First-principles data

ωB97X-D3(BJ) run on gaseous ScCl2(NHtBu)⁺, doublet, rearranged, cation of: (tert-butylamido)dichloroscandium finished: shortest Sc–Cl interatomic distance = 2.234 Å, interatomic distance d(Sc-N) = 2.180 Å
r²SCAN run on anatase TiO2 [I4_1/amd, No. 141], substitutional tin impurity at the titanium site (Sn(Ti)), net spin 1 μB at charge +1 and 0 μB at charge 0 (remark: one charge would lose its carrier to a band; the host itself traps this carrier about as well; this method missed its lab check) finished: E(0/+) - E_VBM = -0.03 eV, E_CBM - E(0/+) = 2.55 eV
RPBE run on W solute atom at the Σ3 (112) symmetric tilt grain boundary about [1-10] in fcc Cu, one solute atom per 0.63 nm² (remark: the same calculation in r2SCAN missed its lab check) finished: solute segregation energy to the lowest-energy site from a substitutional site in bulk Cu (negative if bound) = -0.15 eV
r²SCAN run on amorphous In-Ga oxide (In:Ga = 1:2), O atom (bonded to 2 In and 1 Ga at 1.89 to 2.02 Å), defect-free, quenched sample 5 (remark: such values missed their lab check; a learned potential made the glass) finished: electric quadrupole coupling constant C_Q of the O-17 nucleus = 6.04 MHz, EFG asymmetry parameter η = 0.15